Relaxed structures from a DFT study of O on Sb's site at the Sb core of the 30° Shockley partial in AlSb (F-43m)

They can include metastable forms and reference structures, such as a clean host or a free molecule. Learned potentials proposed many of the starting structures, and made any amorphous part.

The defect in the dipole's cell (Al288OSb287, charge +1), relaxed in r2SCAN:
576
Lattice="23.3494 -21.4254 1.0394 22.1577 21.4254 -0.9375 0 0 17.4789" pbc="T T T"
Sb 13.607 10.239 -0.4
Al 16.148 11.128 -0.262
Al 31.305 11.17 -0.325
Sb 18.729 6.69 -0.212
Sb 26.318 6.678 -0.178
Al 21.26 7.564 -0.176
Al 28.833 7.573 -0.237
Sb 21.218 10.235 -0.19
Sb 28.796 10.252 -0.239
Al 23.742 11.114 -0.183
Sb 16.177 13.811 -0.233
Al 18.715 14.7 -0.154
Al 26.242 14.668 -0.174
Al 18.82 4.024 -0.141
Al 26.397 4.003 -0.119
Sb 23.728 13.787 -0.143
Sb 26.262 17.34 -0.089
Sb 18.792 17.377 -0.061
Al 24.018 0.438 0.037
Al 16.648 0.504 0.041
Al 21.332 18.281 -0.034
Sb 14.148 -0.381 0.128
Al 14.662 -2.938 0.232
Al 29.277 -3.119 0.251
Sb 31.911 -7.568 0.421
Sb 34.468 -3.909 0.416
Al 34.443 -6.614 0.524
Al 11.429 -6.294 0.551
O 11.014 -4.437 0.576
Sb 9.097 -7.586 0.653
Al 6.603 -3.204 0.782
Al 37.028 -3.058 0.911
Sb 6.718 -0.515 0.939
Al 4.274 0.468 1.048
Sb 44.904 -0.463 1.169
Al 42.404 0.451 1.235
Sb 4.625 3.123 1.317
Sb 37.196 -0.395 1.367
Al 7.207 3.946 1.388
Sb 7.251 6.638 1.493
Al 37.575 4.106 1.615
Sb 37.608 6.776 1.654
Al 9.79 7.529 1.7
Sb 12.429 3.024 1.829
Sb 35.073 3.272 1.809
Al 32.587 7.639 1.804
Sb 32.557 10.306 1.835
Al 12.34 11.166 1.76
Sb 14.902 6.663 1.869
Sb 30.097 6.691 1.938
Sb 17.42 10.239 1.937
Sb 10.516 -0.901 1.978
Al 14.959 3.983 1.958
Al 30.166 4.011 2.002
Sb 22.523 6.668 2.017
Al 25.045 7.549 2.007
Al 17.44 7.56 1.961
Sb 24.998 10.219 1.997
Al 19.953 11.126 1.995
Al 27.514 11.096 1.957
Sb 19.965 13.804 2.035
Sb 27.47 13.761 1.999
Sb 32.746 -0.449 2.119
Sb 20.082 3.117 2.068
Sb 27.66 3.11 2.069
Al 22.607 3.998 2.081
Al 22.491 14.693 2.056
Sb 22.553 17.369 2.15
Al 25.075 18.273 2.129
Al 10.455 -3.609 2.203
Sb 25.312 -0.46 2.218
Al 27.823 0.437 2.18
Al 20.262 0.453 2.241
Sb 17.747 -0.434 2.296
Al 12.812 0.399 2.291
Sb 20.403 -18.292 2.396
Al 22.924 -17.392 2.358
Sb 22.991 -14.716 2.441
Al 22.993 -6.69 2.446
Sb 22.935 -4.016 2.373
Al 17.891 -3.102 2.379
Al 25.461 -3.13 2.378
Al 17.968 -13.795 2.505
Al 25.521 -13.832 2.451
Sb 25.546 -11.154 2.481
Sb 17.97 -11.122 2.534
Al 28.081 -10.274 2.529
Al 20.491 -10.248 2.481
Sb 20.468 -7.572 2.462
Sb 28.074 -7.593 2.498
Al 15.384 -6.717 2.521
Sb 15.349 -4.035 2.504
Sb 30.569 -4.014 2.479
Al 33.095 -3.075 2.533
Al 12.875 -10.148 2.616
Sb 12.808 -7.421 2.6
Al 30.606 -6.693 2.58
Al 35.058 0.731 2.617
Sb 33.164 -11.196 2.688
Sb 35.713 -7.56 2.741
Al 7.808 -6.791 2.854
Sb 7.915 -4.141 2.864
Al 38.261 -6.698 2.981
Al 8.217 0.334 3.005
Sb 38.327 -4.017 3.072
Al 40.889 -3.136 3.173
Sb 3.089 -0.471 3.236
Al 0.594 0.455 3.302
Sb 41.151 -0.465 3.401
Al 38.654 0.415 3.503
Sb 8.534 2.991 3.551
Sb 38.799 3.122 3.749
Al 36.343 7.681 3.839
Al 11.082 3.891 3.947
Sb 11.076 6.596 3.914
Al 33.87 4.194 4.004
Sb 33.824 6.837 3.995
Al 13.607 7.546 4.029
Sb 13.608 10.242 3.971
Al 31.292 11.14 4.045
Al 28.83 7.562 4.13
Sb 28.786 10.233 4.13
Al 16.146 11.137 4.11
Sb 16.167 13.821 4.142
Sb 16.259 3.113 4.181
Sb 31.43 3.113 4.174
Al 18.797 4.003 4.235
Al 26.391 3.994 4.248
Sb 18.722 6.675 4.16
Sb 26.316 6.667 4.189
Al 21.254 7.559 4.195
Sb 21.223 10.234 4.18
Al 23.749 11.121 4.188
Sb 23.75 13.798 4.229
Al 18.706 14.703 4.223
Al 26.268 14.688 4.202
Al 31.526 0.415 4.328
Sb 23.879 3.105 4.274
Sb 18.771 17.381 4.325
Sb 26.371 17.367 4.26
Al 21.308 18.282 4.348
Sb 21.543 -0.454 4.416
Sb 29.026 -0.462 4.41
Al 24.05 0.436 4.394
Sb 24.171 -18.293 4.537
Al 26.711 -17.399 4.548
Al 21.654 -3.124 4.539
Al 16.421 0.456 4.454
Al 19.145 -17.391 4.597
Sb 26.783 -14.723 4.638
Al 21.728 -13.822 4.633
Sb 24.256 -7.584 4.64
Al 19.188 -6.69 4.637
Sb 19.13 -4.015 4.572
Sb 26.734 -4.029 4.586
Al 29.261 -3.125 4.628
Sb 13.894 -0.469 4.588
Sb 19.207 -14.71 4.673
Al 29.328 -13.852 4.702
Sb 29.362 -11.165 4.725
Sb 21.745 -11.143 4.665
Al 24.273 -10.261 4.661
Al 16.697 -10.239 4.72
Sb 16.664 -7.567 4.703
Al 26.789 -6.705 4.668
Sb 11.553 -4.032 4.71
Al 14.05 -3.131 4.674
Sb 14.163 -11.065 4.778
Al 31.899 -10.263 4.846
Sb 31.916 -7.566 4.789
Sb 34.488 -3.906 4.78
Al 11.616 -6.701 4.893
Al 34.45 -6.614 4.889
Sb 9.115 -7.621 5.01
Al 6.752 -3.178 5.125
Al 35.119 0.732 5.233
Al 37.071 -3.089 5.261
Sb 6.987 -0.5 5.251
Al 4.452 0.44 5.373
Sb 44.824 -0.461 5.563
Al 42.325 0.456 5.641
Sb 37.434 -0.459 5.717
Sb 4.651 3.111 5.675
Al 7.215 3.961 5.726
Sb 7.257 6.651 5.843
Al 37.597 4.119 5.946
Sb 37.606 6.791 6.007
Sb 35.115 3.25 6.132
Al 9.795 7.536 6.06
Al 12.341 11.172 6.129
Sb 12.406 3.044 6.223
Sb 14.899 6.664 6.243
Al 32.572 7.633 6.209
Sb 32.554 10.29 6.217
Al 14.95 3.983 6.334
Al 30.15 4.005 6.341
Sb 30.084 6.681 6.309
Al 17.439 7.56 6.33
Sb 17.423 10.239 6.303
Al 27.52 11.101 6.327
Sb 20.086 3.114 6.435
Sb 27.646 3.103 6.439
Al 22.608 3.997 6.449
Sb 22.527 6.669 6.385
Al 25.048 7.55 6.374
Sb 25.004 10.222 6.367
Al 19.957 11.126 6.362
Sb 19.974 13.804 6.4
Sb 27.506 13.771 6.368
Al 22.501 14.697 6.42
Sb 32.967 -0.388 6.471
Sb 22.587 17.374 6.5
Al 25.118 18.28 6.47
Sb 17.768 -0.454 6.595
Sb 25.275 -0.468 6.609
Al 20.27 0.448 6.576
Al 27.775 0.431 6.58
Al 22.909 -17.39 6.731
Sb 22.913 -4.021 6.742
Al 17.858 -3.124 6.748
Al 25.441 -3.138 6.748
Sb 20.383 -18.288 6.771
Sb 22.982 -14.713 6.813
Al 25.513 -13.823 6.821
Sb 25.544 -11.146 6.85
Sb 20.45 -7.57 6.831
Al 22.978 -6.694 6.815
Sb 15.353 -4.038 6.824
Sb 30.594 -3.993 6.841
Al 12.661 0.432 6.822
Al 17.967 -13.789 6.87
Sb 17.959 -11.117 6.9
Al 28.082 -10.267 6.897
Al 20.481 -10.244 6.851
Sb 28.082 -7.584 6.866
Al 15.407 -6.709 6.905
Al 30.618 -6.678 6.946
Al 33.126 -3.039 6.887
Al 12.919 -10.279 7.015
Sb 12.908 -7.621 7.021
Sb 33.167 -11.191 7.055
Sb 35.709 -7.555 7.113
Al 10.376 -3.296 7.125
Al 7.859 -6.786 7.224
Sb 7.876 -4.127 7.31
Al 38.254 -6.691 7.363
Sb 38.308 -4.008 7.471
Sb 3.134 -0.461 7.532
Al 40.868 -3.122 7.559
Al 0.633 0.456 7.618
Al 8.014 0.472 7.564
Sb 10.375 -0.688 7.811
Sb 41.055 -0.442 7.824
Al 38.549 0.502 7.965
Sb 8.471 3.1 7.954
Sb 38.772 3.187 8.135
Al 36.353 7.634 8.231
Al 11.056 3.927 8.326
Al 33.867 4.065 8.349
Sb 11.067 6.623 8.289
Sb 13.61 10.251 8.34
Sb 33.847 6.737 8.355
Al 13.605 7.558 8.399
Al 31.285 11.133 8.414
Sb 16.282 3.117 8.544
Sb 31.393 3.134 8.533
Sb 18.731 6.686 8.528
Al 28.821 7.549 8.503
Sb 28.783 10.221 8.5
Al 16.152 11.136 8.477
Sb 16.179 13.818 8.506
Al 31.611 0.47 8.614
Sb 23.873 3.101 8.647
Al 18.807 4.016 8.6
Al 26.388 3.992 8.62
Sb 26.307 6.664 8.561
Al 21.261 7.565 8.564
Sb 21.225 10.239 8.55
Al 23.75 11.122 8.556
Sb 23.751 13.798 8.596
Al 18.717 14.706 8.585
Al 26.271 14.683 8.564
Sb 26.323 17.358 8.649
Sb 29.103 -0.455 8.742
Sb 18.805 17.383 8.679
Al 21.351 18.284 8.708
Sb 21.496 -0.455 8.795
Al 24.009 0.43 8.777
Al 16.578 0.464 8.784
Sb 24.18 -18.293 8.894
Al 26.718 -17.397 8.902
Sb 19.117 -4.014 8.944
Sb 26.743 -4.025 8.947
Al 21.638 -3.126 8.914
Sb 14.126 -0.49 8.877
Al 19.14 -17.38 8.976
Sb 19.198 -14.7 9.048
Sb 26.786 -14.721 8.997
Al 21.722 -13.818 9.006
Sb 21.74 -11.14 9.034
Al 24.27 -10.259 9.032
Sb 24.255 -7.582 9.007
Al 19.186 -6.688 9.02
Al 26.79 -6.702 9.035
Al 14.125 -3.171 9.032
Al 29.273 -3.123 8.987
Al 29.331 -13.855 9.063
Sb 29.362 -11.167 9.091
Al 16.695 -10.249 9.101
Sb 16.669 -7.576 9.09
Sb 14.176 -11.122 9.204
Al 31.898 -10.264 9.215
Sb 31.911 -7.567 9.159
Sb 34.467 -3.907 9.154
Al 11.666 -6.853 9.253
Al 34.442 -6.612 9.263
Sb 11.692 -4.223 9.256
Sb 9.126 -7.638 9.387
Al 6.669 -3.154 9.517
Al 37.027 -3.054 9.65
Sb 6.708 -0.465 9.679
Al 4.256 0.477 9.788
Sb 44.906 -0.459 9.909
Al 42.404 0.454 9.974
Sb 37.198 -0.391 10.107
Sb 4.612 3.134 10.057
Al 7.177 4.003 10.129
Sb 7.24 6.681 10.233
Al 37.569 4.117 10.366
Sb 37.596 6.79 10.421
Al 9.789 7.543 10.441
Al 32.581 7.622 10.546
Al 12.341 11.173 10.5
Sb 12.444 3.076 10.564
Sb 35.07 3.272 10.552
Sb 14.912 6.684 10.607
Sb 32.558 10.282 10.575
Al 14.971 4.01 10.688
Al 30.162 4.001 10.743
Sb 30.091 6.677 10.678
Al 17.448 7.573 10.698
Al 25.047 7.553 10.747
Sb 17.427 10.25 10.675
Sb 25.006 10.226 10.737
Al 19.96 11.134 10.732
Al 27.523 11.107 10.693
Sb 27.515 13.778 10.73
Sb 10.447 -0.693 10.751
Sb 20.08 3.114 10.806
Sb 27.657 3.104 10.808
Al 22.604 3.998 10.82
Sb 22.525 6.67 10.757
Sb 19.972 13.811 10.771
Al 22.5 14.7 10.789
Sb 32.746 -0.45 10.858
Al 27.822 0.432 10.918
Sb 22.586 17.375 10.89
Al 25.12 18.275 10.873
Sb 25.311 -0.464 10.955
Sb 17.741 -0.45 11.023
Al 20.25 0.448 10.978
Al 12.818 0.453 10.982
Sb 20.4 -18.289 11.133
Al 22.923 -17.391 11.096
Sb 22.934 -4.02 11.099
Al 17.865 -3.12 11.132
Al 25.459 -3.135 11.112
Sb 22.989 -14.715 11.178
Al 25.52 -13.831 11.189
Sb 25.543 -11.153 11.218
Al 20.482 -10.247 11.225
Sb 20.456 -7.573 11.206
Sb 28.072 -7.596 11.236
Al 22.984 -6.693 11.186
Sb 15.359 -4.035 11.233
Sb 30.566 -4.015 11.215
Al 17.96 -13.79 11.251
Sb 17.958 -11.118 11.281
Al 28.081 -10.277 11.268
Al 15.405 -6.707 11.287
Al 30.605 -6.694 11.318
Al 33.092 -3.075 11.27
Sb 33.165 -11.185 11.429
Al 12.92 -10.273 11.426
Al 35.058 0.729 11.358
Sb 12.904 -7.612 11.462
Sb 35.713 -7.554 11.48
Al 10.423 -3.292 11.463
Al 7.868 -6.773 11.588
Al 38.261 -6.694 11.72
Sb 7.91 -4.111 11.652
Al 8.177 0.445 11.746
Sb 38.327 -4.013 11.809
Al 40.891 -3.134 11.908
Sb 3.095 -0.467 11.986
Al 0.597 0.454 12.045
Sb 41.152 -0.463 12.14
Al 38.655 0.417 12.245
Sb 8.504 3.07 12.295
Sb 38.798 3.123 12.492
Al 36.343 7.686 12.633
Al 11.074 3.903 12.68
Al 33.87 4.192 12.749
Sb 11.075 6.606 12.657
Sb 33.824 6.836 12.742
Sb 13.608 10.247 12.711
Al 13.607 7.552 12.767
Al 16.147 11.139 12.848
Al 31.295 11.141 12.776
Sb 16.259 3.113 12.912
Sb 31.43 3.115 12.917
Sb 18.723 6.677 12.898
Sb 26.319 6.669 12.928
Al 21.255 7.561 12.934
Al 28.832 7.564 12.868
Sb 21.225 10.237 12.918
Sb 28.789 10.235 12.867
Al 23.751 11.124 12.925
Sb 16.168 13.824 12.879
Al 26.274 14.691 12.924
Sb 23.882 3.107 13.012
Al 18.797 4.004 12.971
Al 26.394 3.996 12.986
Sb 23.754 13.802 12.96
Al 18.707 14.704 12.958
Sb 26.392 17.369 13.033
Sb 21.55 -0.452 13.148
Sb 29.029 -0.461 13.149
Al 24.056 0.438 13.131
Al 31.529 0.416 13.068
Sb 18.774 17.381 13.058
Al 21.311 18.282 13.077
Al 16.423 0.454 13.169
Sb 24.17 -18.292 13.276
Al 19.145 -17.391 13.337
Al 26.707 -17.394 13.292
Sb 19.174 -4.02 13.291
Sb 26.735 -4.03 13.322
Al 21.685 -3.122 13.277
Sb 13.896 -0.479 13.278
Sb 19.208 -14.71 13.414
Sb 26.782 -14.719 13.38
Al 21.729 -13.823 13.373
Sb 21.746 -11.144 13.403
Al 24.274 -10.262 13.401
Sb 24.258 -7.585 13.377
Al 19.194 -6.692 13.397
Al 26.791 -6.706 13.407
Al 14.055 -3.143 13.394
Al 29.262 -3.125 13.366
Al 29.325 -13.846 13.456
Sb 29.361 -11.16 13.471
Al 16.696 -10.237 13.48
Sb 16.667 -7.567 13.473
Sb 31.915 -7.563 13.529
Sb 34.486 -3.905 13.519
Sb 14.163 -11.058 13.634
Al 31.899 -10.26 13.589
Al 11.62 -6.686 13.632
Al 34.449 -6.612 13.63
Sb 9.122 -7.619 13.762
Sb 11.574 -4.016 13.845
Al 6.778 -3.171 13.894
Al 37.07 -3.092 14
Sb 6.998 -0.495 13.988
Al 35.121 0.726 13.974
Al 4.462 0.44 14.127
Sb 44.826 -0.461 14.305
Al 42.327 0.455 14.382
Sb 4.649 3.112 14.418
Sb 37.436 -0.465 14.457
Al 7.212 3.96 14.494
Sb 7.257 6.648 14.601
Al 37.601 4.107 14.697
Sb 37.617 6.777 14.772
Al 9.795 7.534 14.806
Sb 35.118 3.245 14.875
Al 12.34 11.17 14.87
Sb 12.388 3.011 14.958
Sb 14.891 6.65 14.98
Sb 30.093 6.698 15.05
Al 32.583 7.653 14.952
Sb 17.418 10.233 15.041
Sb 32.559 10.32 14.961
Al 14.937 3.965 15.061
Al 30.155 4.018 15.083
Sb 22.528 6.671 15.124
Al 25.049 7.549 15.113
Al 17.432 7.553 15.066
Sb 24.999 10.218 15.106
Al 19.953 11.121 15.099
Al 27.515 11.092 15.062
Sb 19.969 13.799 15.136
Sb 27.468 13.756 15.102
Sb 32.967 -0.388 15.212
Sb 20.092 3.122 15.171
Sb 27.653 3.112 15.178
Al 22.615 4.002 15.187
Al 22.496 14.693 15.152
Sb 22.567 17.37 15.237
Al 25.092 18.277 15.208
Sb 25.282 -0.463 15.347
Sb 17.786 -0.438 15.319
Al 27.783 0.438 15.32
Al 20.29 0.459 15.308
Sb 20.386 -18.29 15.509
Al 22.912 -17.391 15.472
Sb 15.454 -4.039 15.492
Sb 22.933 -4.018 15.484
Al 17.963 -3.099 15.47
Al 25.457 -3.133 15.489
Al 12.654 0.382 15.499
Sb 22.986 -14.714 15.552
Al 17.974 -13.792 15.614
Al 25.515 -13.823 15.564
Sb 17.971 -11.12 15.646
Sb 25.547 -11.146 15.59
Al 28.084 -10.266 15.644
Al 20.492 -10.248 15.595
Sb 20.468 -7.573 15.576
Sb 28.084 -7.583 15.608
Al 22.993 -6.692 15.557
Sb 30.594 -3.991 15.581
Al 33.126 -3.039 15.629
Al 15.389 -6.711 15.67
Al 30.619 -6.676 15.687
Sb 33.166 -11.193 15.798
Al 12.879 -10.127 15.831
Sb 35.709 -7.556 15.853
Sb 12.81 -7.395 15.902
Al 7.809 -6.807 15.959
Al 38.255 -6.693 16.102
Sb 7.891 -4.156 16.104
Sb 38.308 -4.011 16.209
Al 40.868 -3.127 16.294
Sb 3.137 -0.466 16.277
Al 8.076 0.356 16.31
Al 10.463 -3.597 16.44
Al 0.635 0.455 16.36
Sb 10.452 -0.881 16.579
Sb 41.06 -0.448 16.564
Al 38.554 0.489 16.704
Sb 8.496 3.013 16.687
Sb 38.783 3.168 16.875
Sb 11.066 6.6 17.029
Al 36.347 7.657 16.969
Al 11.055 3.899 17.068
Al 33.87 4.07 17.087
Sb 33.849 6.746 17.096
Al 13.601 7.544 17.138
Sb 16.288 3.141 17.281
Sb 31.396 3.14 17.273
Al 31.613 0.475 17.355
Sb 23.881 3.11 17.386
Sb 29.105 -0.451 17.484
Sb 21.504 -0.448 17.533
Sb 24.181 -18.294 17.637
Al 26.721 -17.402 17.647
Al 19.146 -17.386 17.716
Sb 26.788 -14.725 17.741
Al 21.73 -13.821 17.746
Sb 24.265 -7.581 17.748
Sb 19.151 -4.01 17.687
Sb 26.747 -4.02 17.692
Al 21.67 -3.117 17.658
Sb 19.209 -14.706 17.787
Al 29.334 -13.862 17.817
Sb 29.363 -11.172 17.837
Sb 21.752 -11.143 17.774
Al 24.278 -10.258 17.773
Al 16.703 -10.247 17.84
Sb 16.682 -7.571 17.828
Al 19.203 -6.687 17.758
Al 26.797 -6.697 17.776
Sb 14.171 -11.083 17.943
Al 31.898 -10.266 17.957
